Q: What does PET-OMat-S (machine-learned potential) give for a neutral Ag vacancy in AgI (I-4m2) (under +3% of biaxial strain in the (001) plane, 32-atom cell, Ag-rich)?
A: The formation energy E_f is 0.3 eV.

Task: estimate the DFT (r2SCAN) result for HfVN2(11-20) (No. 187) (5.3 Å film) (remark: doubtful: it includes the strain energy of another functional's geometry).
Answer: surface formation energy 1.5 J/m2

Q: What does PET-OMAD-S+D3(BJ) (machine-learned potential) give for a sheet of 2H-CdI2 (P-3m1) (4 layers)?
A: The cleaving energy is 0.4 J/m2.

As measured, SiO2 (quartz, P3121) has a mean surface energy of 0.78 J/m² (powder).
Q: What does DFT (PBE) give for the (0001) surface of quartz (SiO2) (No. 154) (5.5 Å film)?
A: The surface formation energy is 2.2 J/m2.

Task: estimate the DFT (PBE) result for a neutral missing Y atom (VY) in LaYAl2O6 (No. 155) (40-atom cell, from the pure elements) (remark: doubtful: it includes the strain energy of another functional's geometry).
Answer: formation energy E_f 11.9 eV

Task: estimate the DFT (r2SCAN) result for ordered Cd0.5Zn0.5S(11-20) (No. 160) (9.9 Å film).
Answer: surface formation energy 0.4 J/m2

Q: What does DFT (PBEsol) give for ordered Sn0.5Si0.5O2(1 0 0) (No. 113) (4.5 Å film)?
A: The average nearest-neighbor distance is 1.695 Å, the extent of the slab's atomic coordinates along the surface normal is 4.031 Å and the separation of the closest pair of atoms is 1.634 Å.

Q: What does DFT-LDA give for TiGeSi(1 1 0) (No. 22) (8.4 Å film)?
A: The electron work function is 4.1 eV.

Q: What does vdW-DF-cx give for ordered Sc0.5Al0.5N(11-20) (No. 160) (9.7 Å film)?
A: The E_vac − E_CBM is 1.9 eV.

Q: What does revPBE give for a Cu-on-Co substitution (CuCo) (next to 8 Co and 4 Ta) in ordered Ta0.5Nb0.5Co3 (No. 123) (16.7% Cu) (remark: doubtful: the average over energy may be far from the value at the Fermi level itself, and can even change the other way)?
A: The electronic density of states near the Fermi level (within about 0.4 eV) is 0.756 states/eV per atom.

Task: estimate the DFT (r2SCAN) result for a P-on-Si substitution (PSi) (site 6 of 8) in SnSi2 (No. 8) (4.17% P).
Answer: cell parameter a 13.62 Å, unit cell dimension b 4.109 Å, unit-cell edge length c 11.58 Å, ⟨d⟩ from the doped site to its 4 NNs 2.462 Å and relative change in volume per atom -0.225 %

Task: estimate the HSE06@PBE result for CaO(1 1 0) (13.3 Å film).
Answer: ionisation energy 4.9 eV